Simulation summary

tetragonal CoPd2Ni9 (#123) by MACE-MPA-0 (machine-learned potential) (remark: without LO-TO splitting) → highest Γ-point phonon frequency 255 cm-1